Computed values

Calculations on Al$_8$Cu$_2$Pt$_2$CaSr$_3$ in Cm, No. 8 with BEEF-vdW (remark: doubtful: it includes the strain energy of another functional's geometry) yield an enthalpy of mixing ΔH$_{mix}$ from the Amm2 end members Sr$_2$PtCuAl$_4$ and Ca$_2$PtCuAl$_4$ of 6.064 meV per atom.

With BEEF-vdW, we obtain for SrCaPtCuAl4 in Pm (remark: doubtful: it includes the strain energy of another functional's geometry) an enthalpy of mixing ΔH$_{mix}$ from the Amm2 end members Sr$_2$PtCuAl$_4$ and Ca$_2$PtCuAl$_4$ of 8.061 meV per atom.